* In3GaPAs3 (Pm), neutral As vacancy (site 2 of 3), 32-atom cell, from the pure elements: GGA-PBE (remark: doubtful) E_f 2.54 eV
* cubic LiCoSc2 (#225), neutral scandium vacancy, 32-atom cell, from the pure elements: PET-OMat-S (machine-learned potential) E_f 1.72 eV
* trigonal Sn2Ge5Si (#156), neutral tin vacancy (next to 4 Ge), 32-atom cell, from the pure elements: SevenNet-0 (machine-learned potential) E_f 1.12 eV
* trigonal TiMoAl10 (#149), neutral titanium antisite on the aluminum site (site 4 of 5), 36-atom cell, from the pure elements: SCAN (remark: doubtful: it includes the strain energy of another functional's geometry) E_f -0.92 eV
* hexagonal MoVTe4 (#187), neutral vanadium antisite on the tellurium site (next to 3 Mo), 24-atom cell, from the pure elements: rev-vdW-DF2 E_f 3.12 eV
* orthorhombic TaWMoP3 (#38), neutral tungsten antisite on the molybdenum site, 30-atom cell, from the pure elements: GGA-PBE (remark: doubtful: it includes the strain energy of another functional's geometry) E_f 0.35 eV
* WMo3Se8 (P-6m2), neutral Se vacancy (site 1 of 4), 36-atom cell, from the pure elements: PBE+D3(BJ) E_f 3.16 eV
* rhombohedral In5AlN6 (#146), neutral indium vacancy (site 1 of 3), 24-atom cell, from the pure elements: r²SCAN (remark: doubtful: it includes the strain energy of another functional's geometry) E_f 6.20 eV
* tetragonal Cu8O3S (#111), neutral copper vacancy (next to 2 O), 24-atom cell, from the pure elements: GGA-PBE (remark: doubtful: it includes the strain energy of another functional's geometry) E_f 0.29 eV
* orthorhombic Al2Cu (#63), neutral copper vacancy, 36-atom cell, Al-rich: GGA-PBE (remark: doubtful: it includes the strain energy of another functional's geometry) E_f 0.53 eV
* trigonal W2S3Se (#156), neutral sulfur vacancy (site 3 of 3), 24-atom cell, from the pure elements: PBE+D3(BJ) E_f 3.61 eV
* WMoSe4 (P-6m2), neutral Se-on-W antisite, 24-atom cell, from the pure elements: PET-OMat-S+D3(BJ) (machine-learned potential) E_f 4.24 eV